[HSE06] Si, F–C defect pair (F_i–C_Si), charge 0, spin 1/2, about Cs symmetry, nucleus: Si with 1 F at 1.83 Å, 1 C at 1.95 Å and 2 Si at 2.38 to 2.39 Å, with the most spin (remark: this charge is never the stable one; probably depends on the cell's size; the isotropic part lacks core polarization): eigenvalue of A(²⁹Si) closest to zero = -115 MHz, ²⁹Si hyperfine parameter A2 (principal values ordered by magnitude) = -115 MHz, ²⁹Si HF tensor principal value Aii (largest in magnitude) = -170 MHz